DFT results

CaMg2ZnF8 (Cmmm, orthorhombic), at 300 K / DFT (r2SCAN) / third-order force as a percentage of the second-order force for classical thermal displacements: 21 / 100 × τ_4ph⁻¹/τ_total⁻¹ for heat-carrying modes: 14 / Wigner coherence term as a percentage of total κ_L: 10
Bi2MgSe4 (R-3m, rhombohedral), at 300 K / r2SCAN+rVV10 / third-order force as a percentage of the second-order force for classical thermal displacements: 21 / 100 × τ_4ph⁻¹/τ_total⁻¹ for heat-carrying modes: 7 / Wigner coherence term as a percentage of total κ_L: 9
Rb2UO4 (rubidium uranate) (I4/mmm, tetragonal), at 300 K / DFT (r2SCAN) / third-order force as a percentage of the second-order force for classical thermal displacements: 17 / 100 × τ_4ph⁻¹/τ_total⁻¹ for heat-carrying modes: 15 / Wigner coherence term as a percentage of total κ_L: 6
Al(IO3)3 (aluminum iodate) (P63, hexagonal), at 600 K / DFT (r2SCAN) / third-order force as a percentage of the second-order force for classical thermal displacements: 22 / 100 × τ_4ph⁻¹/τ_total⁻¹ for heat-carrying modes: 13 / Wigner coherence term as a percentage of total κ_L: 32
GaAlN2 (P3m1, trigonal), at 300 K / DFT (r2SCAN) / third-order force as a percentage of the second-order force for classical thermal displacements: 13 / 100 × τ_4ph⁻¹/τ_total⁻¹ for heat-carrying modes: 3 / Wigner coherence term as a percentage of total κ_L: 0.00
SrGd2O4 (Pnma, orthorhombic), at 300 K / DFT (r2SCAN) / third-order force as a percentage of the second-order force for classical thermal displacements: 15 / 100 × τ_4ph⁻¹/τ_total⁻¹ for heat-carrying modes: 14 / Wigner coherence term as a percentage of total κ_L: 14
Sc5Si3 (P63/mcm, hexagonal), at 300 K / DFT (r2SCAN) / third-order force as a percentage of the second-order force for classical thermal displacements: 14 / 100 × τ_4ph⁻¹/τ_total⁻¹ for heat-carrying modes: 9 / Wigner coherence term as a percentage of total κ_L: 5
BaEr2NiO5 (Immm, orthorhombic), at 300 K / r2SCAN+U / third-order force as a percentage of the second-order force for classical thermal displacements: 14 / 100 × τ_4ph⁻¹/τ_total⁻¹ for heat-carrying modes: 10 / Wigner coherence term as a percentage of total κ_L: 13
θ-aluminium oxide (C2/m, monoclinic), at 600 K / DFT (r2SCAN) / third-order force as a percentage of the second-order force for classical thermal displacements: 17 / 100 × τ_4ph⁻¹/τ_total⁻¹ for heat-carrying modes: 8 / Wigner coherence term as a percentage of total κ_L: 5
SrLaAl3O7 (Cmm2, orthorhombic), at 600 K / DFT (r2SCAN) / third-order force as a percentage of the second-order force for classical thermal displacements: 21 / 100 × τ_4ph⁻¹/τ_total⁻¹ for heat-carrying modes: 19 / Wigner coherence term as a percentage of total κ_L: 39
BiB3O6 (Pca21), at 600 K / DFT (r2SCAN) / third-order force as a percentage of the second-order force for classical thermal displacements: 14 / 100 × τ_4ph⁻¹/τ_total⁻¹ for heat-carrying modes: 10 / Wigner coherence term as a percentage of total κ_L: 32
BaCu2F8 (C2), at 300 K / DFT (r2SCAN) / third-order force as a percentage of the second-order force for classical thermal displacements: 19 / 100 × τ_4ph⁻¹/τ_total⁻¹ for heat-carrying modes: 29 / Wigner coherence term as a percentage of total κ_L: 36
In4Se3 (tetraindium triselenide) (Pnnm, orthorhombic), at 300 K / r2SCAN+rVV10 / third-order force as a percentage of the second-order force for classical thermal displacements: 23 / 100 × τ_4ph⁻¹/τ_total⁻¹ for heat-carrying modes: 16 / Wigner coherence term as a percentage of total κ_L: 16
Na4UO5 (I4/m, tetragonal), at 300 K / DFT (r2SCAN) / third-order force as a percentage of the second-order force for classical thermal displacements: 17 / 100 × τ_4ph⁻¹/τ_total⁻¹ for heat-carrying modes: 16 / Wigner coherence term as a percentage of total κ_L: 6
Rb2SiAs2 (Ibam, orthorhombic), at 600 K / r2SCAN+rVV10 / third-order force as a percentage of the second-order force for classical thermal displacements: 30 / 100 × τ_4ph⁻¹/τ_total⁻¹ for heat-carrying modes: 16 / Wigner coherence term as a percentage of total κ_L: 16
LiV(PO4)F (P-1), at 300 K / r2SCAN+U / third-order force as a percentage of the second-order force for classical thermal displacements: 14 / 100 × τ_4ph⁻¹/τ_total⁻¹ for heat-carrying modes: 14 / Wigner coherence term as a percentage of total κ_L: 16
RuAsP (Pmn21, orthorhombic), at 300 K / DFT (r2SCAN) / third-order force as a percentage of the second-order force for classical thermal displacements: 12 / 100 × τ_4ph⁻¹/τ_total⁻¹ for heat-carrying modes: 2 / Wigner coherence term as a percentage of total κ_L: 0.00
In2S3 (indium sulphide) (Cmc21, orthorhombic), at 300 K / r2SCAN+rVV10 / third-order force as a percentage of the second-order force for classical thermal displacements: 18 / 100 × τ_4ph⁻¹/τ_total⁻¹ for heat-carrying modes: 9 / Wigner coherence term as a percentage of total κ_L: 3
MgZn3S4 (Pm, monoclinic), at 600 K / DFT (r2SCAN) / third-order force as a percentage of the second-order force for classical thermal displacements: 29 / 100 × τ_4ph⁻¹/τ_total⁻¹ for heat-carrying modes: 20 / Wigner coherence term as a percentage of total κ_L: 3
In2AlMoO6 (R3, rhombohedral), at 300 K / r2SCAN+U / third-order force as a percentage of the second-order force for classical thermal displacements: 14 / 100 × τ_4ph⁻¹/τ_total⁻¹ for heat-carrying modes: 3 / Wigner coherence term as a percentage of total κ_L: 2
LiBeP (P4/nmm, tetragonal), at 600 K / DFT (r2SCAN) / third-order force as a percentage of the second-order force for classical thermal displacements: 27 / 100 × τ_4ph⁻¹/τ_total⁻¹ for heat-carrying modes: 22 / Wigner coherence term as a percentage of total κ_L: 10
CoAl4B2O10 (P21/c, monoclinic), at 600 K / r2SCAN+U / third-order force as a percentage of the second-order force for classical thermal displacements: 15 / 100 × τ_4ph⁻¹/τ_total⁻¹ for heat-carrying modes: 7 / Wigner coherence term as a percentage of total κ_L: 20
ZnBeSe2 (I-42d, tetragonal), at 600 K / DFT (r2SCAN) / third-order force as a percentage of the second-order force for classical thermal displacements: 26 / 100 × τ_4ph⁻¹/τ_total⁻¹ for heat-carrying modes: 15 / Wigner coherence term as a percentage of total κ_L: 2
YScS3 (Pnma), at 600 K / DFT (r2SCAN) / third-order force as a percentage of the second-order force for classical thermal displacements: 24 / 100 × τ_4ph⁻¹/τ_total⁻¹ for heat-carrying modes: 25 / Wigner coherence term as a percentage of total κ_L: 35